{"compound": "Cs2CoGaO4", "space_group": "C2", "method": "r2SCAN+U", "computed Eg [eV]": 1.61}
{"compound": "CuFeS2", "space_group": "Pmc21", "method": "r²SCAN", "magnetization M [Bohr magnetons per atom]": 0.00}
{"compound": "CrMoO4", "space_group": "Cmmm", "system": "element: Mo", "method": "PBEsol+U+V", "mean Hubbard parameter U from linear-response calculations [eV]": 4.86, "average intersite interaction V with the ligands from linear-response theory [eV]": 1.24, "d character of the VBM (PBEsol+U+V) [%]": 43}
{"compound": "Bi2AlTe2Br5", "space_group": "P-1", "method": "r2SCAN+D4", "density ρ [g/cc]": 5.47, "formation energy ΔEcp relative to the most competing phases [meV atom⁻¹]": 12}